compound & symmetry & method & remark & magnetization M [μB/atom] & experiment \\
\hline
L12 scandium trialuminide & - & r2SCAN & - & 0.00 & - \\
Lu2BiZrO4 & P4/mmm & r2SCAN & - & 0.00 & - \\
mercurous iodide & No. 160 & HSE06+D3 & - & 0.00 & - \\
Bi$_2$Pd$_3$KTe$_2$ & No. 164 & r2SCAN+rVV10 & - & 0.00 & - \\
chromium monotelluride & No. 225 & r2SCAN & - & 2.00 & CrTe (hexagonal pyrrhotite structure, P63/mmc): saturation moment per atom 1.2 μB (0 K) \\
WKB$_3$O$_8$ & No. 1 & r2SCAN & - & 0.00 & - \\
Ga$_4$Rb$_4$SiBr$_{12}$ & No. 1 & r2SCAN+rVV10 & - & 0.00 & - \\
MoTaLiO$_6$ & No. 159 & r2SCAN & - & 0.00 & - \\
CrTbSe$_3$ & No. 62 & r2SCAN & 4f moments left out; the magnetic order is undecided & 0.00 & - \\
AlBaBS$_4$ & No. 23 & r2SCAN & - & 0.00 & - \\
Heusler SnNi$_2$Tm & - & r2SCAN & 4f moments left out & 0.00 & - \\
CsNaSn2P2 & P-3m1 & optB88-vdW & - & 0.00 & - \\